Computed values

1. GaBr<sub>2</sub>I (#194): PET-OMat-S (machine-learned potential) volume 42.7 Å³ per atom
2. USbBi (P4/nmm), +2.4% biaxial strain in the (001) plane: r2SCAN meta-GGA volume 30.3 Å³ per atom